Computed values

When LaAl0.25In0.75O3/CaZr0.25Ti0.75O3 on K0.5Ag0.5NbO3(001) is calculated with a dielectric-dependent hybrid + spin-orbit coupling (remark: this method failed a lab check: barrier for electrons), the ΔEc (CaZr0.25Ti0.75O3 relative to LaAl0.25In0.75O3) is -1.76 eV. We ran a dielectric-dependent hybrid + spin-orbit coupling on the interface of β-Ga2O3 with β-AlIn0.25Ga0.75O3 (substrate: β-Ga2O3(010)) and found that its ΔEc (β-AlIn0.25Ga0.75O3 relative to β-Ga2O3) is 0.623 eV, its theoretical energy gap of β-Ga2O3 is 5.04 eV and its theoretical energy gap of β-AlIn0.25Ga0.75O3 is 5.73 eV. When the interface of Ba0.5Ca0.5TiO3 with Ba0.5Pb0.5SnO3 (substrate: KTaO3(001)) is calculated with a dielectric-dependent hybrid + spin-orbit coupling (remark: this method failed a lab check: barrier for electrons), the ΔEc (Ba0.5Pb0.5SnO3 relative to Ba0.5Ca0.5TiO3) is -0.122 eV. We ran HSE06 + spin-orbit coupling on In0.0625Ga0.9375Sb/Al0.4375Ga0.5625Sb on GaSb(001) and found that its ΔEc (Al0.4375Ga0.5625Sb relative to In0.0625Ga0.9375Sb) is 0.404 eV, its ΔEv (In0.0625Ga0.9375Sb relative to Al0.4375Ga0.5625Sb) is 0.216 eV, its theoretical energy gap of In0.0625Ga0.9375Sb is 0.499 eV and its theoretical energy gap of Al0.4375Ga0.5625Sb is 1.12 eV. When AlAs0.3125P0.6875/GaP on GaP(001) is calculated with HSE06 + spin-orbit coupling, the ΔEc (GaP relative to AlAs0.3125P0.6875) is 0.595 eV, the ΔEv (AlAs0.3125P0.6875 relative to GaP) is -0.319 eV, the theoretical energy gap of AlAs0.3125P0.6875 is 1.94 eV and the theoretical energy gap of GaP is 2.22 eV. We ran a dielectric-dependent hybrid + spin-orbit coupling on the interface of β-AlIn0.5Ga0.5O3 with β-AlGaO3 (substrate: β-Ga2O3(001)) and found that its ΔEc (β-AlGaO3 relative to β-AlIn0.5Ga0.5O3) is 0.730 eV, its theoretical energy gap of β-AlIn0.5Ga0.5O3 is 5.14 eV and its theoretical energy gap of β-AlGaO3 is 6.04 eV. When the interface of InAs with In0.6875Al0.3125As (substrate: InAs(001)) is calculated with HSE06 + spin-orbit coupling, the ΔEc (In0.6875Al0.3125As relative to InAs) is 0.393 eV, the ΔEv (InAs relative to In0.6875Al0.3125As) is 0.0565 eV, the theoretical energy gap of InAs is 0.300 eV and the theoretical energy gap of In0.6875Al0.3125As is 0.749 eV. When the interface of GaAs0.375Sb0.625 with In0.0625Al0.25Ga0.6875As0.4375Sb0.5625 (substrate: GaSb(001)) is calculated with HSE06 + spin-orbit coupling, the ΔEc (In0.0625Al0.25Ga0.6875As0.4375Sb0.5625 relative to GaAs0.375Sb0.625) is 0.205 eV, the ΔEv (GaAs0.375Sb0.625 relative to In0.0625Al0.25Ga0.6875As0.4375Sb0.5625) is 0.170 eV, the theoretical energy gap of GaAs0.375Sb0.625 is 0.254 eV and the theoretical energy gap of In0.0625Al0.25Ga0.6875As0.4375Sb0.5625 is 0.628 eV. When the interface of AlP with GaAs (substrate: GaAs(110)) is calculated with HSE06 + spin-orbit coupling, the ΔEc (GaAs relative to AlP) is 0.179 eV, the ΔEv (AlP relative to GaAs) is -0.923 eV, the theoretical energy gap of AlP is 2.05 eV and the theoretical energy gap of GaAs is 1.30 eV. We ran HSE06 + spin-orbit coupling on the interface of Si with Si0.84375Ge0.15625 (substrate: Ge(001)) and found that its ΔEc (Si0.84375Ge0.15625 relative to Si) is 0.124 eV, its ΔEv (Si relative to Si0.84375Ge0.15625) is -0.0824 eV, its theoretical energy gap of Si is 0.469 eV and its theoretical energy gap of Si0.84375Ge0.15625 is 0.510 eV. We ran a dielectric-dependent hybrid + spin-orbit coupling on the interface of β-AlIn0.25Ga0.75O3 with β-Al0.5Ga1.5O3 (substrate: β-Ga2O3(001)) and found that its ΔEc (β-Al0.5Ga1.5O3 relative to β-AlIn0.25Ga0.75O3) is -0.166 eV, its theoretical energy gap of β-AlIn0.25Ga0.75O3 is 5.71 eV and its theoretical energy gap of β-Al0.5Ga1.5O3 is 5.39 eV. When Al0.125Ga0.875Sb/In0.125Ga0.875Sb on InAs(001) is calculated with HSE06 + spin-orbit coupling, the ΔEc (In0.125Ga0.875Sb relative to Al0.125Ga0.875Sb) is -0.161 eV, the ΔEv (Al0.125Ga0.875Sb relative to In0.125Ga0.875Sb) is -0.105 eV and the theoretical energy gap of Al0.125Ga0.875Sb is 0.733 eV.